Simulation summary

Within PET-OMat-S (machine-learned potential), the (0 1 0) surface of HgCdMgS3 (space group Imm2) (thickness t = 4.1 Å) is found to have an E_surf of 0.3 J/m².

Within HISS, the (0 0 1) surface of MnMo5Nb6 (space group Immm) (thickness t = 20.2 Å) (remark: doubtful: it includes the strain energy of another functional's geometry) is found to have an E_surf of 3.0 J/m².